We ran GW (G0W0@PBE) on ZnSe (zinc monoselenide) and found that its theoretical band gap is 2.29 eV. As measured, it has a band gap of 2.58 eV (sphalerite, at Γ). We ran DFT-r2SCAN on Ge₂Si₅C₅ [Cm] (at 1.5 GPa) and found that its theoretical band gap is 0.00 eV. When parascandolaite (potassium trifluoromagnesate) is calculated with DFT-r2SCAN, the theoretical band gap is 8.34 eV. When AgGaO₂ (silver gallate) [I-42d] is calculated with DFT-PBEsol, the theoretical band gap is 0.00 eV. When AgGaO2 (β, cristobalite type) is measured, the band gap is 2.18 eV. We ran GLLB-SC on GeSi₅N₈ [Pm] and found that its theoretical band gap is 6.52 eV. We ran DFT-HSE06 on Mg₆SeTe₅ [Cmmm] and found that its theoretical band gap is 1.18 eV. When CuSnO₃ (copper metastannate) [C2/m] is calculated with DFT-PBE, the theoretical band gap is 0.00 eV. We ran SCAN on TiMoVN₃ [Imm2] and found that its theoretical band gap is 0.00 eV. We ran DFT-PBE on a sheet of ZrSn2Se6 and found that its theoretical band gap is 0.25 eV. We ran AM05 on 6H-SiC [P63mc] and found that its theoretical band gap is 1.92 eV. Experiment gives it a band gap of 3.0 eV (6H, 300 K). When ScGaAl₂O₆ [R3] is calculated with DFT-PBEsol, the theoretical band gap is 4.55 eV. When ScInN₂ [R-3m] (+2% biaxial strain in the (0001) plane, other dimensions held) is calculated with DFT-PBE, the theoretical band gap is 1.67 eV.